## PdFe5Pt (Cm)
SCAN+rVV10 results
remark: doubtful: it includes the strain energy of another functional's geometry
energy of mixing from PdPt6 and PdFe6 in the C2/m structure: -133.0 meV/atom

## CmCl3 (P63/m), (0001) surface, 10.3 Å film
optPBE-vdW results
electron affinity: 4.40 eV

## Ti4VAl2C3 (R3m), neutral vacant carbon site (Va_C) (site 2 of 3), supercell size: 40 atoms
PBEsol results
density of states within about 0.4 eV of the Fermi level: 0.457 states/eV per atom

## MgZrGe2O7 (C2), neutral O interstitial, 33-atom cell, from the pure elements
MACE-MPA-0 (machine-learned potential) results
formation energy: 1.61 eV

## SrVP2O8 (C2/m)
HSE06 results
remark: doubtful
computed widest gap near the Fermi level: 2.787 eV

## BeCdZn2S4 (Cm), substitutional nitrogen on the sulfur site (N_S) (site 2 of 8), dopant: N, 6.25%
r2SCAN results
lattice constant a: 25.08 Å
lattice constant b: 3.720 Å
lattice constant c: 6.509 Å
mean distance from the doped site to its 4 nearest neighbours: 1.966 Å
change in volume per atom: -3.661 %

## TiTe4 (P4/mcc)
PBEsol results
remark: without LO-TO splitting
highest zone-center phonon frequency: 284 cm-1

## Pd6NiAl2 (Fmmm), (010)-oriented surface, 10.3 Å slab
SOGGA results
work function: 4.83 eV

## RbLiBr2 (P4/nmm), (100) surface, 10.0 Å film
PBEsol results
electron affinity: 1.95 eV

## SnSiN2 (Ima2)
r2SCAN results
remark: doubtful
hole mass (harmonic mean over directions): 0.483 m_e

## La2BiTe (I41/amd)
HISS results
computed band gap: 0.00 eV

## ZnIn2GeN4 (I-42m)
r2SCAN results
lattice constant a: 4.774 Å
lattice constant c: 9.396 Å
density: 6.571 g/cm³
mean distance to the nearest neighbour: 1.970 Å
shortest distance between two atoms: 1.878 Å

## MgZn3Si2O8 (Imm2), neutral vacant oxygen site (Vac_O) (next to 1 Si and 3 Zn), vs. pure elements, 28 atoms/cell
SevenNet-0 (machine-learned potential) results
formation energy: 4.57 eV

## Sn5Ge3Si4 (P3m1), substitutional aluminum on the germanium site (Al_Ge) (next to 3 Ge and 1 Sn), 1/9 substitution
HSE06 results
remark: doubtful
substitution energy: -0.08 eV

## Pt5Al (P4/mmm), (101)-oriented surface, 10.8 Å slab
PBEsol results
work function: 5.32 eV

## CoZnSn, (100) film, about 10 Å thick (on the ordered crystal's own axes)
LDA results
work function: 4.53 eV

## fergusonite lutetium niobate, substitutional manganese on the lutetium site (Mn_Lu), 1/4 substitution
r2SCAN results
substitution energy: 6.39 eV

## Mn2Fe2CoPd2Ni (Fmmm)
BEEF-vdW results
computed band gap: 0.00 eV

## KCu4S3 (P4/mmm), Y substituting for K, 1 in 4
BLYP results
density of states within about 0.4 eV of the Fermi level: 0.333 states/eV per atom

## InMnF3 (Ama2), (100) surface, 8.1 Å film
HISS results
remark: not the ground state
computed band gap: 3.62 eV

## Sn4SeSTe2 (Pm)
PBEsol results
bulk modulus: 33 GPa

## Zr4GaPN2 (P-6m2), O substituting for N, 1 in 8
r2SCAN-L results
density of states within about 0.4 eV of the Fermi level: 0.344 states/eV per atom

## GaAl2BP4 (P3m1)
TASK results
computed smallest direct gap: 1.358 eV

## Lu2Zr2O7 (C2/m), (110)-oriented surface, 5.4 Å slab
HSE06 results
mean distance to the nearest neighbour: 1.994 Å
distance between the film's outermost nuclei: 4.463 Å
shortest distance between two atoms: 1.941 Å